r²SCAN+rVV10 predicts that Rb2Mg2InBr7 in I4/mmm has a 4p orbital population per Rb atom (occupied states) of 6.0, a VBM-referenced center of mass of the occupied Rb 4p partial DOS of -9.43 eV, a 5s orbital population per In atom (occupied states) of 2.0, a VBM-referenced center of mass of the occupied In 5s partial DOS of -1.75 eV, a 5p orbital population per In atom (occupied states) of 0.7 and a 4p orbital population per Br atom (occupied states) of 5.7.

r²SCAN predicts that YAg2Si2 in I4/mmm has a 4d orbital population per Y atom (occupied states) of 2.2, a centroid of the occupied Y 4d PDOS (E_F = 0) of -2.82 eV, a 4d orbital population per Ag atom (occupied states) of 9.7, a centroid of the occupied Ag 4d PDOS (E_F = 0) of -5.86 eV, a 3p orbital population per Si atom (occupied states) of 3.3 and a centroid of the occupied Si 3p PDOS (E_F = 0) of -3.69 eV.

r²SCAN+rVV10 gives Tl2PbTe2 in R-3m a 5s orbital population per Te atom (occupied states) of 1.7, a VBM-referenced center of mass of the occupied Te 5s partial DOS of -11.07 eV, a 5p orbital population per Te atom (occupied states) of 4.4 and a VBM-referenced center of mass of the occupied Te 5p partial DOS of -2.36 eV.

r²SCAN gives La3CoAg2 in Cmmm a 5d orbital population per La atom (occupied states) of 2.3, a centroid of the occupied La 5d PDOS (E_F = 0) of -1.60 eV, a 4f orbital population per La atom (occupied states) of 0.2, a centroid of the occupied La 4f PDOS (E_F = 0) of -1.26 eV, a 3d orbital population per Co atom (occupied states) of 8.0 and a centroid of the occupied Co 3d PDOS (E_F = 0) of -1.62 eV.

r²SCAN gives Ba6Rh2PdAu in R3 a 5d orbital population per Au atom (occupied states) of 9.9 and a centroid of the occupied Au 5d PDOS (E_F = 0) of -4.71 eV.

r²SCAN gives Mn2Hg5 in P4/mbm a 3d orbital population per Mn atom (occupied states) of 5.6, a centroid of the occupied Mn 3d PDOS (E_F = 0) of -3.77 eV, a 5d orbital population per Hg atom (occupied states) of 9.9 and a centroid of the occupied Hg 5d PDOS (E_F = 0) of -7.83 eV.

r²SCAN gives Hf4Ti2Ga3C3 in C2/c a 5d orbital population per Hf atom (occupied states) of 2.9, a 3d orbital population per Ti atom (occupied states) of 2.8, a centroid of the occupied Ti 3d PDOS (E_F = 0) of -2.20 eV, a 4s orbital population per Ga atom (occupied states) of 1.2, a centroid of the occupied Ga 4s PDOS (E_F = 0) of -6.01 eV and a 4p orbital population per Ga atom (occupied states) of 2.3.

r²SCAN gives La3Zn2Si4 in C2/m a 3p orbital population per Si atom (occupied states) of 3.1 and a centroid of the occupied Si 3p PDOS (E_F = 0) of -3.03 eV.